| compound | symmetry | method | remark | net moment [μB/atom] |
|---|---|---|---|---|
| FeSi6P4 | P1 | r2SCAN | - | 0.0 |
| Zn7In5N8 | P3m1 | r2SCANh | - | 0.0 |
| Sn2GeO6 | Pbcn | r2SCAN | - | 0.0 |
| Ca3HgTe3Se | Pm-3m | r2SCAN+rVV10 | - | 0.0 |
| Sr3Sn4As5 | P-3m1 | r2SCAN+rVV10 | - | 0.0 |
| CuSb31O48 | P1 | HSE06 | - | 0.0 |
| CuPd(HCO3)(NO3)3 | P21 | r2SCAN+U+rVV10 | - | 0.0 |
| Ba4Ag2O | P21/m | r2SCAN | - | 0.0 |
| W3TeSe5 | Cmc21 | r2SCAN+rVV10 | - | 0.0 |
| K2(NO2)Br | Pbca | r2SCAN+rVV10 | - | 0.0 |
| NiAg27Al4 | Pm-3m | r2SCAN | - | 0.0 |
| LaNiAl | Pnma | r2SCAN | - | 0.0 |
| PtZn3 | Pm-3m | r2SCAN | - | 0.0 |
| Al3CrO6 | R3 | r2SCAN+U | - | 0.0 |
| LaInSb | P4/nmm | PBEsol | - | 0.0 |
| CsRb(SH)(SeH) | P2/c | r2SCAN+rVV10 | - | 0.0 |
| Li4ThBi2Te | R-3m | r2SCAN+rVV10 | - | 0.0 |
| Bi2CrSiO8 | P21/m | r2SCAN | - | 0.0 |
| Cu3Ir3S8 | R-3m | r2SCAN | - | 0.0 |
| TiPt2Cd | Pmma | r2SCAN | the magnetic order is undecided | 0.0 |
| Li2Ag4Ca3Mg3F18 | P4/mbm | r2SCAN+rVV10 | - | 0.0 |
| CaLaAlGeO6 | Pc | r2SCAN | - | 0.0 |
| BaAs2O6 | P-31m | r2SCAN | - | 0.0 |
| La3RhTe2 | I4/mmm | r2SCAN+rVV10 | - | 0.0 |